Simulation summary

We ran HSE on TaTiSb (P4/nmm) (constrained to the HfTiSb lattice) and found that its computed band gap is 0.0 eV.

When In2TaAsO8 (Cmmm) is calculated with N12 (remark: doubtful), the conduction-band effective mass is 0.58 mₑ.

We ran GGA-PBEsol on ordered Sn0.5Si3.5Ge3C (Imm2) (remark: without LO-TO splitting) and found that its highest phonon wavenumber at q = 0 (without LO–TO splitting) is 588 cm⁻¹.

When CsLiS (R-3m) is calculated with SCAN, the computed min. direct gap is 1.667 eV.

When chromium monocarbide (Fm-3m) is calculated with SevenNet-0 (machine-learned potential), the V/N is 9 A^3/atom.

We ran GGA-PBEsol on ordered In0.5Al0.5P0.5As0.5 (Pmm2) ([001] axis strained uniaxially by -0.75%) and found that its V/N is 24 A^3/atom.

We ran PBEsol+DMFT on MgMn5SSe5 (Cm) (constrained to the Ca5MgSSe5 lattice) and found that its largest paramagnetic-state d-shell local moment at long times is 4.856 Bohr magnetons and its highest instantaneous on-site magnetic moment of the d electrons is 4.871 Bohr magnetons.

When bismuth scandate (R-3) is calculated with r2SCAN+D3(BJ), the crystal density is 7.388 g cm⁻³, the average nearest-neighbour interatomic distance is 2.127 Å, the cell parameter a is 5.700 Å, the unit-cell edge length c is 14.47 Å and the mean distance between the scandium site and the 6 closest atoms is 2.137 Å.

When ScNbB2 (Amm2) is calculated with SevenNet-l3i5 (machine-learned potential), the lowest zone-centre optic mode frequency (negative when imaginary) is 213.7 cm⁻¹.

We ran TASK on ordered Sc0.5In0.25Al0.25N (P3m1) (constrained to the Sc2GaAlN4 lattice) and found that its computed band gap is 3.1 eV.

We ran optB88-vdW on La6CoO12 (R-3) and found that its net magnetic moment μ is 0.2 μB per atom.

We ran HSE on Au3NbSe2Te2 (Cmm2) and found that its computed band gap is 1.4 eV.

When Na4H2O2BrCl (Pm) is calculated with PBEsol+D3(BJ), the V/N is 15 A^3/atom.

We ran GGA-PBEsol on BeZnSeTe (P3m1) (remark: doubtful: the differences between the cells may be largely numerical noise or rounding) and found that its lowest zone-centre optic mode frequency (negative when imaginary) is 59.85 cm⁻¹.

We ran TM on ordered PbHg0.5Zn1.5O3 (P3m1) (remark: doubtful: it includes the strain energy of another functional's geometry) and found that its ΔHf is -1.0 eV per atom.

We ran LDA+U on BaHfP2O8 (P-3m1) and found that its computed min. direct gap is 4.286 eV.